DFT results

Q: What does LAK on r2SCAN geometries give for an O atom (bonded to 3 In and 1 Zn; 3.37 Å from the defect) at an O vacancy (charge +2; the missing O was bonded to 3 In and 1 Zn; nearest metals In at 2.2 Å, In at 2.4 Å, Zn at 2.7 Å, In at 2.7 Å and Zn at 2.9 Å) in amorphous indium gallium zinc oxide with an atomic ratio of In:Ga:Zn = 3:1:1 (remark: such values missed their lab check; a learned potential made the glass)?
A: The electric quadrupole coupling constant C_Q of the O-17 nucleus is 1.59 MHz.

Task: estimate the ωB97M-V//ωB97X-D3(BJ) result for the gas-phase ion-pair formation e⁻ + Sc(SMe)3 → Sc(SMe)2⁺ + SMe⁻ + e⁻ (remark: not checked against measurements).
Answer: thermochemical onset at 0 K 7.98 eV

Q: What does r2SCAN on HSE06 geometries give for a defect pair of Sc on the Hf site and W on the Hf site (ScHf–WHf) in m-HfO₂ (charge +2, spin 1/2, about C1 symmetry, nucleus: O with 1 W at 1.98 Å, 1 Hf at 2.10 Å and 1 Sc at 2.10 Å, 2.75 Å from the atom with the most spin) (remark: in a test radical the isotropic part was over 25% off the all-electron value)?
A: The isotropic ¹⁷O hyperfine constant A_iso is -8.65 MHz and the axial component of the ¹⁷O hyperfine tensor, (A∥ − A_iso)/2 is -6.43 MHz.

Q: What does ωB97M-V/SMD//B3LYP-D4 give for the first intermediate in the aqueous cleavage of the Si-O bond of Si(OH)3-OAs(OH)2 (a cluster model of arsenic-doped oxide) by HF with H3PO4 (3 further explicit waters, etchant at 1 mol/L, its parts already together, associative path; at this point: adduct)?
A: The WBI(Si–O_leaving) is 0.65, the net atomic charge of the silicon centre from intrinsic atomic orbitals is 1.89 e, the partial charge on the leaving oxygen from intrinsic atomic orbital analysis is -0.93 e and the Si-F WBO (newly formed bond) is 0.47.

Task: estimate the HSE06 on r2SCAN geometries result for an H atom (neighbours Zn at 1.60 Å (which has 3 O), Zn at 1.69 Å (4 O); nearest O at 2.73 and 2.84 Å) at interstitial H (charge -1; as H on metal; nearest metals Zn at 1.6 Å, Zn at 1.7 Å, Zn at 3.2 Å, Zn at 3.2 Å and Zn at 3.2 Å) in amorphous In-Zn oxide (In:Zn = 1:2) (remark: such values missed their lab check, which had only other elements; a learned potential made the glass; usually not the lowest form at this charge; the sign means little, as η is near 1).
Answer: quadrupolar coupling C_Q(²H) 0.052 MHz and quadrupolar asymmetry 0.93

Q: What does LAK ΔSCF on r2SCAN geometries give for an O atom (neighbours Ga at 1.82 Å (which has 4 O), Ga at 1.86 Å (4 O), Zn at 2.05 Å (4 O); 2.8 Å from the defect) at an O vacancy with one H 3.3 Å away (charge -1; as H on metal; the missing O was bonded to 2 Ga and 1 Zn; the metals nearest to the vacant site are In at 1.5 Å, Ga at 1.8 Å, Zn at 2.1 Å, In at 3.2 Å and Ga at 3.3 Å) in amorphous In-Ga-Zn oxide (In:Ga:Zn = 1:2:1) (remark: not checked against measurements; a learned potential made the glass; metals trap two of the electrons, and in HSE06 such forms are almost never as stable as charge +1; without the cell's charged background, about 0.2 eV higher per unit of positive charge)?
A: The EB(O 1s) − ⟨EB(O 1s, defect-free film)⟩ is -0.26 eV.

Q: What does PBEsol ΔSCF on HSE06 geometries give for a Ga atom (bonded to 3 As at 2.45 to 2.57 Å and 1 S at 2.52 Å; bonded to the added S; 2.6 Å into the In0.5Ga0.5As from the interface) at an As dangling bond (backed by one As, one Ga and one In) with S in place of the As (charge 0; 1.3 Å into the In0.5Ga0.5As from the interface) in a stack of Al2O3 on As-terminated In0.5Ga0.5As(001) (remark: atoms' shifts narrowly missed their lab check; one small model of the interface; the alloy is an ordered stand-in)?
A: The Ga 2p chemical shift relative to the same atom in the absence of the defect is 0.09 eV, the Ga 2p chemical shift due to initial-state effects, relative to the same atom in the defect-free system is 0.03 eV and the final-state (screening) contribution to the Ga 2p binding energy shift relative to the same atom in the defect-free structure is 0.06 eV.

Q: What does RPBE//rev-vdW-DF2 give for the loss of one F atom from adsorbed BF₂ to the Rh(100) surface, leaving BF* and F* (remark: not checked against measurements)?
A: The ΔE_rxn (species adsorbed separately) is 0.20 eV.

Q: What does r2SCAN meta-GGA give for a regular Si-Si bond with added 2 H near the interface of SiO2 on relaxed Si0.25Ge0.75(001) (0.7 Å into the Si0.25Ge0.75 from interface 2) (remark: one site in one model; not checked against measurements)?
A: The binding energy (positive if bound) relative to 2 separate atoms of interstitial H 8.6 Å into the Si0.25Ge0.75 (Fermi level at the VBM of Si0.25Ge0.75) is 2.70 eV, the binding energy (positive if bound) relative to 2 separate atoms of interstitial H 8.6 Å into the Si0.25Ge0.75 (Fermi level at mid-gap of Si0.25Ge0.75) is 2.90 eV and the binding energy (positive if bound) relative to 2 separate atoms of interstitial H 8.6 Å into the Si0.25Ge0.75 (Fermi level at the CBM of Si0.25Ge0.75) is 2.42 eV.

Task: estimate the DD-PBE0 on HSE06 geometries result for a defect pair of a S substitutional and interstitial O (S_Ge–Oᵢ) in diamond-cubic Ge [Fd3̄m] (at the measured lattice, charge +1, spin 1/2, about C1 symmetry, nucleus: Ge with 4 Ge at 2.44 to 2.45 Å, 6.08 Å from the atom with the most spin) (remark: the isotropic part lacks core polarization).
Answer: a_iso(⁷³Ge) -18.9 MHz and ⁷³Ge dipolar hyperfine constant T (A∥ = a_iso + 2T) -0.93 MHz

Task: estimate the r2SCAN + T-matrix and Boltzmann transport result for W on Ga's site in wurtzite GaN [P63mc] (charge +1, 2 unpaired electrons, no free-carrier scattering, 1e20 defects/cm³, averaged over directions) (remark: this method missed its lab check on dopants that give free carriers; the defect's scattering is probably a little low; leaves out scattering by the defect's spin or reorientation).
Answer: κ_lat at 300 K with the defect modeled as a pure force-constant perturbation 158 W m-1 K-1

Task: estimate the rev-vdW-DF2 result for the reaction TiO(CH3CH(CH3)O)3* → TiO(CH3CH(CH3)O)2* + CH3CH(CH3)O* on N/Ti-terminated TiN(100) (remark: this method missed its lab check).
Answer: activation energy from the adsorbed reactant 1.43 eV